First-principles data

- Sr2PdLiAs2 (space group Amm2, No. 38): DFT (PBEsol) near-Fermi-level density of states (DOS, window half-width ≈ 0.4 eV) 0.537 states/eV per atom
- HfIrSb (space group P42/mmc, No. 131): optPBE-vdW near-Fermi-level density of states (DOS, window half-width ≈ 0.4 eV) 0.560 states/eV per atom, relative energy vs. F-43m ordering 335.0 meV per atom
- La2Cu2O5 (space group Pbam, No. 55), ε_biax = -1.2% in the (001) plane: HSE06 hybrid DFT near-Fermi-level density of states (DOS, window half-width ≈ 0.4 eV) 0.173 states/eV per atom, E_strain 2.852 meV per atom, mean in-plane stress σ∥ (positive = tensile) -3.107 GPa
- CaTiIrAl (space group P4/nmm): r2SCAN+rVV10 (remark: doubtful) near-Fermi-level density of states (DOS, window half-width ≈ 0.4 eV) 0.345 states/eV per atom
- Cr2Co8In5Ga (space group I4/mmm): DFT (PBEsol) near-Fermi-level density of states (DOS, window half-width ≈ 0.4 eV) 0.903 states/eV per atom, spin polarization around the Fermi energy 21.61 %, largest local spin magnetic moment μ_spin 1.416 Bohr magnetons
- Ti3Se5 (space group C2/c, No. 15): vdW-DF-C09 near-Fermi-level density of states (DOS, window half-width ≈ 0.4 eV) 0.703 states/eV per atom
- Re4CrSi3 (space group I4/mcm, No. 140): DFT (PBEsol) near-Fermi-level density of states (DOS, window half-width ≈ 0.4 eV) 0.785 states/eV per atom
- Ca3Cu2O4Cl2 (space group I4/mmm, No. 139), ε_biax = +2% in the (100) plane, all other strains zero: LAK near-Fermi-level density of states (DOS, window half-width ≈ 0.4 eV) 0.146 states/eV per atom
- Mg4Ta2Pd3Pt3 (space group P4/mmm, No. 123): rev-vdW-DF2 near-Fermi-level density of states (DOS, window half-width ≈ 0.4 eV) 0.454 states/eV per atom
- Ba3RuSb2O6 (space group P-3m1, No. 164): r2SCAN meta-GGA near-Fermi-level density of states (DOS, window half-width ≈ 0.4 eV) 0.305 states/eV per atom
- Hf2TiPd2Ni2Sb4 (space group Pm), at 16 GPa: BLYP near-Fermi-level density of states (DOS, window half-width ≈ 0.4 eV) 0.377 states/eV per atom
- CoPt2Pd5 (space group I4/mmm, No. 139), treated as non-magnetic: DFT-LDA near-Fermi-level density of states (DOS, window half-width ≈ 0.4 eV) 1.926 states/eV per atom